Crystal & Space group & Theory & Result & experiment \\
\hline
tetragonal Sc$_5$Mg$_2$Pd$_2$Ga & P4/mbm, tetragonal & r2SCAN & plasma energy ħω_p 2.63 eV; rms Fermi velocity ⟨v_F²⟩^(1/2) 2.67 ×10⁵ m/s; electrical resistivity times electron MFP 21.5 ×10⁻¹⁶ Ω m²; lowest Drude plasma frequency 2.14 eV; ħω_p (max) 3.41 eV; best-axis ρλ 15.3 ×10⁻¹⁶ Ω m² & - \\
Ti3Au2Ga & P4/mmm & r2SCAN & plasma energy ħω_p 4.74 eV; rms Fermi velocity ⟨v_F²⟩^(1/2) 5.05 ×10⁵ m/s; electrical resistivity times electron MFP 11.9 ×10⁻¹⁶ Ω m²; lowest Drude plasma frequency 3.08 eV; ħω_p (max) 5.38 eV; best-axis ρλ 9.31 ×10⁻¹⁶ Ω m² & - \\
Hf2Rh & Fd-3m & r2SCAN & plasma energy ħω_p 2.19 eV; rms Fermi velocity ⟨v_F²⟩^(1/2) 2.20 ×10⁵ m/s; electrical resistivity times electron MFP 23.6 ×10⁻¹⁶ Ω m² & - \\
Zr3Ta & Pmmn & r2SCAN & plasma energy ħω_p 3.92 eV; rms Fermi velocity ⟨v_F²⟩^(1/2) 3.81 ×10⁵ m/s; electrical resistivity times electron MFP 13.3 ×10⁻¹⁶ Ω m²; lowest Drude plasma frequency 3.85 eV; ħω_p (max) 3.97 eV; best-axis ρλ 12.6 ×10⁻¹⁶ Ω m² & - \\
cubic TaMnFeIr & F-43m, cubic & r2SCAN & plasma energy ħω_p 3.02 eV; rms Fermi velocity ⟨v_F²⟩^(1/2) 4.09 ×10⁵ m/s; electrical resistivity times electron MFP 24.8 ×10⁻¹⁶ Ω m²; current spin polarization 82 % & - \\
Ca2HfTiP4 & P2/m & r2SCAN & plasma energy ħω_p 2.11 eV; rms Fermi velocity ⟨v_F²⟩^(1/2) 4.92 ×10⁵ m/s; electrical resistivity times electron MFP 56.2 ×10⁻¹⁶ Ω m²; lowest Drude plasma frequency 1.80 eV; ħω_p (max) 2.38 eV; best-axis ρλ 45.0 ×10⁻¹⁶ Ω m² & - \\
Ag2GaSe3 & Cc & r2SCAN+rVV10 & plasma energy ħω_p 2.15 eV; rms Fermi velocity ⟨v_F²⟩^(1/2) 2.78 ×10⁵ m/s; electrical resistivity times electron MFP 31.9 ×10⁻¹⁶ Ω m²; lowest Drude plasma frequency 1.85 eV; ħω_p (max) 2.52 eV; best-axis ρλ 22.5 ×10⁻¹⁶ Ω m² & - \\
monoclinic La$_2$PtSn$_2$ & C2/m, monoclinic & r2SCAN & plasma energy ħω_p 2.13 eV; rms Fermi velocity ⟨v_F²⟩^(1/2) 2.66 ×10⁵ m/s; electrical resistivity times electron MFP 33.1 ×10⁻¹⁶ Ω m²; lowest Drude plasma frequency 1.72 eV; ħω_p (max) 2.39 eV; best-axis ρλ 28.9 ×10⁻¹⁶ Ω m² & - \\
rhombohedral Li$_4$Y$_3$ThS$_8$ & R-3m, rhombohedral & r2SCAN & plasma energy ħω_p 2.35 eV; rms Fermi velocity ⟨v_F²⟩^(1/2) 4.38 ×10⁵ m/s; electrical resistivity times electron MFP 39.5 ×10⁻¹⁶ Ω m²; lowest Drude plasma frequency 2.18 eV; ħω_p (max) 2.43 eV; best-axis ρλ 37.8 ×10⁻¹⁶ Ω m² & - \\
tetragonal LaVON & P4/nmm, tetragonal & r2SCAN & plasma energy ħω_p 3.27 eV; rms Fermi velocity ⟨v_F²⟩^(1/2) 4.10 ×10⁵ m/s; electrical resistivity times electron MFP 20.0 ×10⁻¹⁶ Ω m²; lowest Drude plasma frequency 0.88 eV; ħω_p (max) 3.96 eV; best-axis ρλ 13.8 ×10⁻¹⁶ Ω m² & - \\
Zr6GaC4 & Cmcm & r2SCAN & plasma energy ħω_p 2.87 eV; rms Fermi velocity ⟨v_F²⟩^(1/2) 4.02 ×10⁵ m/s; electrical resistivity times electron MFP 26.4 ×10⁻¹⁶ Ω m²; lowest Drude plasma frequency 1.84 eV; ħω_p (max) 3.54 eV; best-axis ρλ 18.5 ×10⁻¹⁶ Ω m² & - \\
rhombohedral Mg$_2$Pt$_3$Al$_2$ & R-3m, rhombohedral & r2SCAN & plasma energy ħω_p 5.37 eV; rms Fermi velocity ⟨v_F²⟩^(1/2) 9.44 ×10⁵ m/s; electrical resistivity times electron MFP 16.7 ×10⁻¹⁶ Ω m²; lowest Drude plasma frequency 1.85 eV; ħω_p (max) 6.45 eV; best-axis ρλ 11.7 ×10⁻¹⁶ Ω m² & - \\
LaZn2Al & Cmcm & r2SCAN & plasma energy ħω_p 3.10 eV; rms Fermi velocity ⟨v_F²⟩^(1/2) 5.25 ×10⁵ m/s; electrical resistivity times electron MFP 28.3 ×10⁻¹⁶ Ω m²; lowest Drude plasma frequency 2.82 eV; ħω_p (max) 3.36 eV; best-axis ρλ 23.3 ×10⁻¹⁶ Ω m² & - \\
hexagonal Sr$_3$Ga$_2$Al$_4$ & P-6m2, hexagonal & r2SCAN & plasma energy ħω_p 2.19 eV; rms Fermi velocity ⟨v_F²⟩^(1/2) 3.86 ×10⁵ m/s; electrical resistivity times electron MFP 44.7 ×10⁻¹⁶ Ω m²; lowest Drude plasma frequency 1.13 eV; ħω_p (max) 2.56 eV; best-axis ρλ 33.5 ×10⁻¹⁶ Ω m² & - \\
hexagonal LaPdTl & P-62m, hexagonal & r2SCAN & plasma energy ħω_p 3.24 eV; rms Fermi velocity ⟨v_F²⟩^(1/2) 3.62 ×10⁵ m/s; electrical resistivity times electron MFP 19.2 ×10⁻¹⁶ Ω m²; lowest Drude plasma frequency 2.81 eV; ħω_p (max) 3.96 eV; best-axis ρλ 12.3 ×10⁻¹⁶ Ω m² & - \\
orthorhombic VFe$_2$Ir$_5$ & Fmm2, orthorhombic & r2SCAN & plasma energy ħω_p 2.54 eV; rms Fermi velocity ⟨v_F²⟩^(1/2) 2.21 ×10⁵ m/s; electrical resistivity times electron MFP 19.3 ×10⁻¹⁶ Ω m²; lowest Drude plasma frequency 2.20 eV; ħω_p (max) 2.88 eV; best-axis ρλ 15.9 ×10⁻¹⁶ Ω m² & - \\
tetragonal Ti$_4$CrCo$_3$ & P4/mmm, tetragonal & r2SCAN & plasma energy ħω_p 3.58 eV; rms Fermi velocity ⟨v_F²⟩^(1/2) 3.53 ×10⁵ m/s; electrical resistivity times electron MFP 14.3 ×10⁻¹⁶ Ω m²; lowest Drude plasma frequency 2.64 eV; ħω_p (max) 3.97 eV; best-axis ρλ 11.6 ×10⁻¹⁶ Ω m² & - \\
orthorhombic YRu$_2$Ge$_3$ & Cmcm, orthorhombic & r2SCAN & plasma energy ħω_p 3.22 eV; rms Fermi velocity ⟨v_F²⟩^(1/2) 4.62 ×10⁵ m/s; electrical resistivity times electron MFP 22.7 ×10⁻¹⁶ Ω m²; lowest Drude plasma frequency 2.57 eV; ħω_p (max) 3.80 eV; best-axis ρλ 17.0 ×10⁻¹⁶ Ω m² & - \\
monoclinic Y$_6$As$_2$P$_3$Se & C2/m, monoclinic & r2SCAN & plasma energy ħω_p 3.29 eV; rms Fermi velocity ⟨v_F²⟩^(1/2) 7.76 ×10⁵ m/s; electrical resistivity times electron MFP 36.4 ×10⁻¹⁶ Ω m²; lowest Drude plasma frequency 2.85 eV; ħω_p (max) 3.60 eV; best-axis ρλ 31.6 ×10⁻¹⁶ Ω m² & - \\
hexagonal Ca$_3$Rh & P6$_3$/m, hexagonal & r2SCAN & plasma energy ħω_p 2.33 eV; rms Fermi velocity ⟨v_F²⟩^(1/2) 3.91 ×10⁵ m/s; electrical resistivity times electron MFP 36.9 ×10⁻¹⁶ Ω m²; lowest Drude plasma frequency 2.32 eV; ħω_p (max) 2.36 eV; best-axis ρλ 36.3 ×10⁻¹⁶ Ω m² & - \\
monoclinic Y$_3$CoBi & P2$_1$/m, monoclinic & r2SCAN+rVV10 & plasma energy ħω_p 2.20 eV; rms Fermi velocity ⟨v_F²⟩^(1/2) 2.56 ×10⁵ m/s; electrical resistivity times electron MFP 28.6 ×10⁻¹⁶ Ω m²; lowest Drude plasma frequency 1.44 eV; ħω_p (max) 3.10 eV; best-axis ρλ 14.7 ×10⁻¹⁶ Ω m² & - \\
Zr2RuB6 & Pbam & r2SCAN & plasma energy ħω_p 3.18 eV; rms Fermi velocity ⟨v_F²⟩^(1/2) 4.26 ×10⁵ m/s; electrical resistivity times electron MFP 21.8 ×10⁻¹⁶ Ω m²; lowest Drude plasma frequency 3.08 eV; ħω_p (max) 3.34 eV; best-axis ρλ 19.7 ×10⁻¹⁶ Ω m² & - \\
Sr3Cu2Ga7 & R-3m & r2SCAN & plasma energy ħω_p 5.03 eV; rms Fermi velocity ⟨v_F²⟩^(1/2) 7.12 ×10⁵ m/s; electrical resistivity times electron MFP 14.8 ×10⁻¹⁶ Ω m²; lowest Drude plasma frequency 4.35 eV; ħω_p (max) 5.33 eV; best-axis ρλ 13.4 ×10⁻¹⁶ Ω m² & - \\
tetragonal Sc$_2$Ni$_2$Cu & P4/mbm, tetragonal & r2SCAN & plasma energy ħω_p 4.13 eV; rms Fermi velocity ⟨v_F²⟩^(1/2) 3.80 ×10⁵ m/s; electrical resistivity times electron MFP 12.0 ×10⁻¹⁶ Ω m²; lowest Drude plasma frequency 4.08 eV; ħω_p (max) 4.24 eV; best-axis ρλ 11.0 ×10⁻¹⁶ Ω m² & - \\
tetragonal CoIn$_3$ & P4$_2$/mnm, tetragonal & r2SCAN & plasma energy ħω_p 2.25 eV; rms Fermi velocity ⟨v_F²⟩^(1/2) 4.21 ×10⁵ m/s; electrical resistivity times electron MFP 41.9 ×10⁻¹⁶ Ω m²; lowest Drude plasma frequency 2.19 eV; ħω_p (max) 2.36 eV; best-axis ρλ 37.4 ×10⁻¹⁶ Ω m² & - \\
monoclinic Sr$_4$MgAu & P2$_1$/m, monoclinic & r2SCAN & plasma energy ħω_p 2.19 eV; rms Fermi velocity ⟨v_F²⟩^(1/2) 3.02 ×10⁵ m/s; electrical resistivity times electron MFP 33.6 ×10⁻¹⁶ Ω m²; lowest Drude plasma frequency 1.91 eV; ħω_p (max) 2.49 eV; best-axis ρλ 25.8 ×10⁻¹⁶ Ω m² & - \\
orthorhombic V$_6$Mo$_5$Fe & Immm, orthorhombic & r2SCAN & plasma energy ħω_p 5.83 eV; rms Fermi velocity ⟨v_F²⟩^(1/2) 5.46 ×10⁵ m/s; electrical resistivity times electron MFP 8.51 ×10⁻¹⁶ Ω m²; lowest Drude plasma frequency 5.38 eV; ħω_p (max) 6.40 eV; best-axis ρλ 7.33 ×10⁻¹⁶ Ω m² & - \\
trigonal La$_2$ScP$_3$ & P-3m1, trigonal & r2SCAN & plasma energy ħω_p 1.02 eV; rms Fermi velocity ⟨v_F²⟩^(1/2) 3.98 ×10⁵ m/s; electrical resistivity times electron MFP 197 ×10⁻¹⁶ Ω m²; lowest Drude plasma frequency 1.00 eV; ħω_p (max) 1.06 eV; best-axis ρλ 187 ×10⁻¹⁶ Ω m² & - \\
tetragonal Sr$_2$YPd$_4$Ge$_3$ & P-4m2, tetragonal & r2SCAN & plasma energy ħω_p 3.48 eV; rms Fermi velocity ⟨v_F²⟩^(1/2) 4.70 ×10⁵ m/s; electrical resistivity times electron MFP 19.7 ×10⁻¹⁶ Ω m²; lowest Drude plasma frequency 2.34 eV; ħω_p (max) 3.93 eV; best-axis ρλ 15.2 ×10⁻¹⁶ Ω m² & - \\
orthorhombic PdPtCu$_4$ & Cmcm, orthorhombic & r2SCAN & plasma energy ħω_p 5.33 eV; rms Fermi velocity ⟨v_F²⟩^(1/2) 6.66 ×10⁵ m/s; electrical resistivity times electron MFP 12.6 ×10⁻¹⁶ Ω m²; lowest Drude plasma frequency 5.00 eV; ħω_p (max) 5.78 eV; best-axis ρλ 10.8 ×10⁻¹⁶ Ω m² & - \\
orthorhombic CrO$_2$ & Pnma, orthorhombic & r2SCAN+U & plasma energy ħω_p 1.01 eV; rms Fermi velocity ⟨v_F²⟩^(1/2) 1.75 ×10⁵ m/s; electrical resistivity times electron MFP 88.8 ×10⁻¹⁶ Ω m²; lowest Drude plasma frequency 0.91 eV; ħω_p (max) 1.15 eV; best-axis ρλ 75.9 ×10⁻¹⁶ Ω m² & CrO2 (rutile, P42/mnm): plasma energy = 2 eV (film, approximate, decoupled (unscreened) plasma energy, optical reflectivity) \\
tetragonal Hf$_2$Ru$_5$B$_2$As & P4/mbm, tetragonal & r2SCAN & plasma energy ħω_p 2.86 eV; rms Fermi velocity ⟨v_F²⟩^(1/2) 3.57 ×10⁵ m/s; electrical resistivity times electron MFP 24.7 ×10⁻¹⁶ Ω m²; lowest Drude plasma frequency 1.70 eV; ħω_p (max) 4.33 eV; best-axis ρλ 12.1 ×10⁻¹⁶ Ω m² & - \\